Simulation summary

* silicon (100) surface in the 2×1 reconstruction with one hydrogen atom bonded to each dimer atom, Cl atom (bonded to Mo; Cl-Mo 2.27 Å) of intact adsorbed MoOCl4, areal coverage of 0.85 per square nanometer: r2SCAN on r2SCAN+rVV10 geometries (remark: partly dissociated, with a bond stretched by over 18%; at best metastable, as a reacted form is lower; a bond of the surface opens) ground-state Bader charge of Cl -0.50 e, q_Bader(Cl) with the core hole (hole charge included) 0.10 e, Bader electrons gained by the adsorbate upon core-hole creation (overestimates the charge transfer) 0.16
* HfO₂ (amorphous, 6.7 surface F per nm²), Cl atom (in Cl3Si; bonded to Si; one of 3 alike) of reacted SiCl4 (split into Cl3Si (on O) and Cl (on Hf)), areal coverage of 0.84 per square nanometer: r2SCAN on r2SCAN+rVV10 geometries (remark: one small patch, and a learned potential made the glass; the surface is metastable, as it has a lower form; other products may be lower) ground-state Bader charge of Cl -0.72 e, q_Bader(Cl) with the core hole (hole charge included) 0.04 e, Bader electrons gained by the adsorbate upon core-hole creation (overestimates the charge transfer) 0.13, CLS_max − CLS_min for Cl 2p3/2 over like atoms (initial state) 0.21 eV
* Cu(100) (clean surface), Cl atom (in Cl3Si; bonded to Si, and to Cu of the surface; one of 2 alike) of reacted SiCl4 (split into Cl3Si (on Cu) and Cl (on Cu)), areal coverage of 0.99 per square nanometer: r2SCAN on r2SCAN+rVV10 geometries (remark: other products may be lower) ground-state Bader charge of Cl -0.72 e, q_Bader(Cl) with the core hole (hole charge included) -0.08 e, Bader electrons gained by the adsorbate upon core-hole creation (overestimates the charge transfer) 0.60
* Ru(0001) (clean surface), Cl atom (in Cl3Si; bonded to Si, and to Ru of the surface; one of 2 alike) of the adsorbed product of the step SiCl4 → SiCl3* + Cl*, areal coverage of 0.99 per square nanometer: r2SCAN on r2SCAN+rVV10 geometries (remark: the product may have lower forms) ground-state Bader charge of Cl -0.67 e, q_Bader(Cl) with the core hole (hole charge included) -0.09 e, Bader electrons gained by the adsorbate upon core-hole creation (overestimates the charge transfer) 0.66
* TiAl in P4/mmm, Cl interstitial, lowest-energy site, Cl coordinated by 1 Al and 4 Ti, host Al pushed off lattice sites: r2SCAN (remark: run without spin, though r2SCAN would give the crystal moments) Cl Bader charge -1.35 e, Cl Bader volume 17.2 Å3
* bare rutile TiO2(110), Cl atom (in Cl3Ti; bonded to Ti, and to Ti of the surface; one of 2 alike) of the adsorbed product of the step TiCl4 → TiCl3* + Cl*, coverage 0.87 per nm²: r2SCAN on r2SCAN+rVV10 geometries (remark: the product may have lower forms) ground-state Bader charge of Cl -0.61 e, q_Bader(Cl) with the core hole (hole charge included) 0.04 e, Bader electrons gained by the adsorbate upon core-hole creation (overestimates the charge transfer) 0.27
* bare Rh(111), Cl atom (bonded to P; one of 2 alike) of intact adsorbed PCl3, coverage 1.01 per nm²: r2SCAN on r2SCAN+rVV10 geometries (remark: at best metastable, as a reacted form is lower) ground-state Bader charge of Cl -0.53 e, q_Bader(Cl) with the core hole (hole charge included) 0.02 e, Bader electrons gained by the adsorbate upon core-hole creation (overestimates the charge transfer) 0.75
* an extra Cl atom in amorphous Ru70Ta30, in one cell, at the highest saddle of the easiest endless path, with nearby atoms Ru 2.29, Ru 2.37, Ta 2.38, Ta 2.42, Ru 2.48, Ru 2.68, Ta 3.01 Å away: r2SCAN (remark: a learned potential made the glass) q_Bader(Cl) -0.78 e, approximate partial volume of Cl 16.7 Å3, maximum host-atom displacement (Ru atom) 0.77 Å
* pristine InP (110) facet, Cl atom (in Cl3Ti; bonded to Ti; one of 3 alike) of the adsorbed product of the step TiCl4 → TiCl3* + Cl*, areal coverage of 0.68 per square nanometer: r2SCAN on r2SCAN+rVV10 geometries (remark: the product may have lower forms) ground-state Bader charge of Cl -0.58 e, q_Bader(Cl) with the core hole (hole charge included) 0.04 e, Bader electrons gained by the adsorbate upon core-hole creation (overestimates the charge transfer) 0.35, CLS_max − CLS_min for Cl 2p3/2 over like atoms (initial state) 0.33 eV
* bare diamond(100), with symmetric dimers (2×1), Cl atom (bonded to C of the surface) of reacted SiCl4 (split into Cl3Si (on C) and Cl (on C)), areal coverage of 0.99 per square nanometer: r2SCAN on r2SCAN+rVV10 geometries (remark: other products may be lower) ground-state Bader charge of Cl -0.23 e, q_Bader(Cl) with the core hole (hole charge included) 0.24 e, Bader electrons gained by the adsorbate upon core-hole creation (overestimates the charge transfer) 0.45
* ZnO(101̄0) (wurtzite), fluorinated, 11.9 F per square nanometre, Cl atom (in Cl4Ta; bonded to Ta, and to Zn of the surface; one of 2 alike) of reacted TaCl5 (split into Cl4Ta (on F, O and Zn) and Cl (on Zn)), areal coverage of 0.75 per square nanometer: r2SCAN on r2SCAN+rVV10 geometries (remark: the surface is metastable, as it has a lower form; other products may be lower) ground-state Bader charge of Cl -0.57 e, q_Bader(Cl) with the core hole (hole charge included) 0.09 e, Bader electrons gained by the adsorbate upon core-hole creation (overestimates the charge transfer) 0.33, CLS_max − CLS_min for Cl 2p3/2 over like atoms (initial state) 0.27 eV